Computed values

With optB88-vdW on rev-vdW-DF2 geometries, we obtain for an ordered monolayer of the alcohol C8H18O (R-OH → RO* + ½ H2, R = octyl) on bare Rh(111) (4.6 molecules per nm², 2 per cell) (remark: not checked against measurements; noisy by about 0.05 eV) a work function of the bare surface of 5.46 eV.

With optB88-vdW on rev-vdW-DF2 geometries, we obtain for an ordered monolayer of the phosphonic acid C4H11O3P (R-PO(OH)2 → RPO3* + H2, R = butyl) on bare Pt(111) (5 molecules per nm², 1 per cell) (remark: not checked against measurements; noisy by about 0.05 eV) a work function of the bare surface of 5.99 eV.

Calculations on an ordered monolayer of the phosphonic acid C11H23O3P (R-PO(OH)2 → RPO3H* + ½ H2, R = undec-10-enyl) on unmodified aluminum (111) (grafting density 4.15 molecules/nm², 2 per simulation cell) with r²SCAN+rVV10 on rev-vdW-DF2 geometries (remark: not checked against measurements) yield a work function of the bare surface of 4.15 eV.

With r²SCAN+rVV10 on rev-vdW-DF2 geometries, we obtain for an ordered monolayer of the thiol C12H23F3S (R-SH → RS* + ½ H2, R = 12,12,12-trifluorododecyl) on unmodified iridium (111) (grafting density 3.14 molecules/nm², 1 per simulation cell) (remark: not checked against measurements) a work function of the bare surface of 5.64 eV.